Q: What does SCAN give for cubic NaLuRuH6 (space group F-43m, No. 216) (remark: doubtful)?
A: The directionally averaged hole effective mass (harmonic mean) is 9.235 m0.

Q: What does GGA-PBEsol give for monoclinic Mg3O2Se (space group Cc, No. 9)?
A: The directionally averaged hole effective mass (harmonic mean) is 1.958 m0 and the largest normal-mode wavenumber at the simulation cell's Brillouin-zone center is 540.5 1/cm.

Task: estimate the HSE result for NaLaLiInCl6 (space group R3).
Answer: directionally averaged hole effective mass (harmonic mean) 3.671 m0, single-crystal elastic constant C11 15.54 GPa, single-crystal elastic constant C12 18.29 GPa, single-crystal elastic constant C13 11.06 GPa, single-crystal elastic constant C33 25.91 GPa and single-crystal elastic constant C44 4.91 GPa

Q: What does r2SCAN+D3(BJ) give for H5NBr2 (space group Imm2) (remark: doubtful)?
A: The directionally averaged hole effective mass (harmonic mean) is 1.145 m0.

Task: estimate the HSE06+D3(BJ) result for monoclinic ordered GeTe0.5SSe0.5 (space group Cm, No. 8).
Answer: directionally averaged hole effective mass (harmonic mean) 1.310 m0 and mixing energy relative to Ge2S3Se and Ge2Te3Se in the Cm structure 22.37 meV per atom

Task: estimate the AM05 result for monoclinic ordered Rb0.5Na0.5Ag2AuS2 (space group C2/m, No. 12).
Answer: directionally averaged hole effective mass (harmonic mean) 0.596 m0

Task: estimate the GGA-PBEsol result for monoclinic ordered MgSb0.5As1.5 (space group C2, No. 5).
Answer: directionally averaged hole effective mass (harmonic mean) 0.285 m0, shear modulus (VRH average) 14.93 GPa, aggregate Young's modulus Y (VRH) 39.36 GPa, largest normal-mode wavenumber at the simulation cell's Brillouin-zone center 291.5 1/cm, mixing energy relative to MgAs2 and MgSb2 in the I4122 structure 3.777 meV per atom and ν_VRH 0.318

Q: What does r²SCAN give for LiScPtSn (space group F-43m)?
A: The directionally averaged hole effective mass (harmonic mean) is 0.319 m0.

Q: What does MGGAC give for orthorhombic Ca3MgC8 (space group Immm, No. 71) (remark: doubtful)?
A: The directionally averaged hole effective mass (harmonic mean) is 1.431 m0.

Task: estimate the GGA-PBEsol result for rhombohedral Li4NCl (space group R-3m, No. 166) (-0.5% biaxial strain in the (0001) plane) (remark: doubtful).
Answer: directionally averaged hole effective mass (harmonic mean) 0.972 m0

Q: What does GGA-PBEsol give for tetragonal CsRbAgCl7 (space group I-4m2, No. 119) (remark: doubtful)?
A: The directionally averaged hole effective mass (harmonic mean) is 0.750 m0.

Q: What does r2SCAN+D3(BJ)-ATM give for Hf2ZrS5Se (space group Cm)?
A: The directionally averaged hole effective mass (harmonic mean) is 0.786 m0.

Task: estimate the WC result for KSrAs (space group F-43m).
Answer: directionally averaged hole effective mass (harmonic mean) 1.245 m0

Task: estimate the GGA-PBEsol result for monoclinic ordered MgGe2S1.5Se1.5 (space group Cm, No. 8).
Answer: directionally averaged hole effective mass (harmonic mean) 0.314 m0

Task: estimate the GGA-PBEsol result for rhombohedral CsInI2 (space group R-3m, No. 166).
Answer: directionally averaged hole effective mass (harmonic mean) 1.202 m0, shear modulus (VRH average) 5.32 GPa, aggregate Young's modulus Y (VRH) 14.13 GPa, single-crystal elastic constant C11 20.36 GPa and single-crystal elastic constant C12 7.90 GPa

Task: estimate the GGA-PBEsol result for rhombohedral Mg3Al2O6 (space group R3m, No. 160).
Answer: directionally averaged hole effective mass (harmonic mean) 3.014 m0, shear modulus (VRH average) 54.27 GPa, aggregate Young's modulus Y (VRH) 146.2 GPa, single-crystal elastic constant C11 237.3 GPa and single-crystal elastic constant C12 147.6 GPa